1. Sn3InIr4La2 in P-4m2, tetragonal: r²SCAN optical dielectric constant (real part, 633 nm) 2.1, imaginary part of the dielectric function at 633 nm 17
2. RuFeZr2 in P4/mmm, tetragonal: r²SCAN optical dielectric constant (real part, 633 nm) 6.1, imaginary part of the dielectric function at 633 nm 23
3. PtIr6Rh in P4/mmm, tetragonal: r²SCAN optical dielectric constant (real part, 633 nm) -27, imaginary part of the dielectric function at 633 nm 35
4. Pd5Mg4Sb4 in R3m, rhombohedral: r²SCAN optical dielectric constant (real part, 633 nm) -0.71, imaginary part of the dielectric function at 633 nm 2.6
5. Ga5ZnY in P4/mmm, tetragonal: r²SCAN optical dielectric constant (real part, 633 nm) -22, imaginary part of the dielectric function at 633 nm 22
6. GaAu4Sr2Si3 in P-4m2, tetragonal: r²SCAN optical dielectric constant (real part, 633 nm) -3.4, imaginary part of the dielectric function at 633 nm 13
7. Co5Ca2B4 in Fmmm, orthorhombic: r²SCAN optical dielectric constant (real part, 633 nm) 1.1, imaginary part of the dielectric function at 633 nm 16
8. BiPd4BaP2 in P4/mmm, tetragonal: r²SCAN optical dielectric constant (real part, 633 nm) -9.2, imaginary part of the dielectric function at 633 nm 13
9. MgHfPd3 in Cm: r²SCAN optical dielectric constant (real part, 633 nm) 5.5, imaginary part of the dielectric function at 633 nm 17
10. SrAg5Al7 in Imm2: r²SCAN optical dielectric constant (real part, 633 nm) -8.5, imaginary part of the dielectric function at 633 nm 32
11. ZnAu2Ag8 in C2/m, monoclinic: r²SCAN optical dielectric constant (real part, 633 nm) -18, imaginary part of the dielectric function at 633 nm 2.4
12. Sn2Ni4Y in I4/mcm, tetragonal: r²SCAN optical dielectric constant (real part, 633 nm) -0.65, imaginary part of the dielectric function at 633 nm 14
13. Al3Y in P6_3/mmc, hexagonal: r²SCAN optical dielectric constant (real part, 633 nm) 0.39, imaginary part of the dielectric function at 633 nm 31
14. Sn8PdSr2 in P4/mmm, tetragonal: r²SCAN optical dielectric constant (real part, 633 nm) -23, imaginary part of the dielectric function at 633 nm 22
15. Au11CuLa in C2/m, monoclinic: r²SCAN optical dielectric constant (real part, 633 nm) -10, imaginary part of the dielectric function at 633 nm 14
16. Pd2KP2 in C2/m, monoclinic: r²SCAN optical dielectric constant (real part, 633 nm) 12, imaginary part of the dielectric function at 633 nm 10
17. CaAu11Si in C2/m: r²SCAN optical dielectric constant (real part, 633 nm) -12, imaginary part of the dielectric function at 633 nm 13
18. SnZnAgSc in Pmmm, orthorhombic: r²SCAN optical dielectric constant (real part, 633 nm) -1.8, imaginary part of the dielectric function at 633 nm 20
19. Ir7La2 in R-3m, rhombohedral: r²SCAN optical dielectric constant (real part, 633 nm) -7.1, imaginary part of the dielectric function at 633 nm 33
20. Pd5Sn3 in Cmmm: r²SCAN optical dielectric constant (real part, 633 nm) -4.8, imaginary part of the dielectric function at 633 nm 15
21. chalcopyrite InCuSe2: r²SCAN optical dielectric constant (real part, 633 nm) 8.0, imaginary part of the dielectric function at 633 nm 8.2
22. Rh3RuSc4 in I4/mmm, tetragonal: r²SCAN optical dielectric constant (real part, 633 nm) -5.7, imaginary part of the dielectric function at 633 nm 11
23. Ag2Pd5Ta in I4/mmm, tetragonal: r²SCAN optical dielectric constant (real part, 633 nm) 6.1, imaginary part of the dielectric function at 633 nm 37
24. Sc2C in Cmcm, orthorhombic: r²SCAN optical dielectric constant (real part, 633 nm) 5.3, imaginary part of the dielectric function at 633 nm 14
25. MgY3 in Immm, orthorhombic: r²SCAN optical dielectric constant (real part, 633 nm) -1.4, imaginary part of the dielectric function at 633 nm 22
26. InY3O in P4/nmm, tetragonal: r²SCAN optical dielectric constant (real part, 633 nm) -2.6, imaginary part of the dielectric function at 633 nm 17
27. Bi2YBa3O9 in P-3m1, trigonal: r²SCAN optical dielectric constant (real part, 633 nm) 4.2, imaginary part of the dielectric function at 633 nm 1.4
28. CoMnYP2 in I-4m2, tetragonal: r²SCAN optical dielectric constant (real part, 633 nm) 2.4, imaginary part of the dielectric function at 633 nm 17
29. PtRuY2 in P4/mmm, tetragonal: r²SCAN optical dielectric constant (real part, 633 nm) -1.5, imaginary part of the dielectric function at 633 nm 11
30. Mg2Ag3Zn in Cmmm: r²SCAN optical dielectric constant (real part, 633 nm) -9.5, imaginary part of the dielectric function at 633 nm 11
31. Ag2YF6 in Immm, orthorhombic: r²SCAN optical dielectric constant (real part, 633 nm) 2.4, imaginary part of the dielectric function at 633 nm 0.11
32. ZnRhV in P4/nmm, tetragonal: r²SCAN optical dielectric constant (real part, 633 nm) 2.0, imaginary part of the dielectric function at 633 nm 38